Computed values

compound	symmetry	case	functional	result	lab value
ordered CuGa0.5Al0.5Se2	I-42m	-	DD-r2SCANH	calculated widest gap near the Fermi level 1.421 eV; calculated gap between filled and empty levels 1.421 eV	CuGa0.5Al0.5Se2 (alloy): band gap = 2.21 eV (single crystal, 10 K, from A exciton series, wavelength-modulated reflectivity)
CaTi2O4-type magnesium aluminate	-	Al-site Se (Se_Al), site fraction 1/12	DSH	calculated widest gap near the Fermi level 4.207 eV; calculated gap between filled and empty levels 4.207 eV; net spin moment of the cell 1 μB; largest spin moment on one atom 0.333 μB	-
K2Na2SSe	P4mm	As substituting for S, 1 in 4	HSE12	calculated widest gap near the Fermi level 1.773 eV; calculated gap between filled and empty levels 0.000 eV; net spin moment of the cell 1 μB	-
orthorhombic potassium cyanide	Pmmn	N-site S (S_N), site fraction 1/8	r2SCAN	calculated widest gap near the Fermi level 2.895 eV; calculated gap between filled and empty levels 0.718 eV	-